barium zinc silicide (BaZnSi) in P63/mmc, no. 194 by r2SCAN → average Bader charge of Ba 1.26 e, average Bader charge of Zn -0.16 e, average Bader charge of Si -1.10 e
Y2Cu2Ag intermetallic in Cmmm, no. 65 by r2SCAN → average Bader charge of Y 1.63 e, average Bader charge of Cu -0.97 e, average Bader charge of Ag -1.31 e
Ca3Pt2Zn4 intermetallic in C2/m, no. 12 by r2SCAN → average Bader charge of Ca 1.39 e, average Bader charge of Pt -1.58 e, average Bader charge of Zn -0.25 e
lead magnesium bromide (PbMgBr4) in P2/m, no. 10 by r²SCAN+rVV10 → average Bader charge of Pb 1.17 e, average Bader charge of Mg 1.72 e, average Bader charge of Br -0.72 e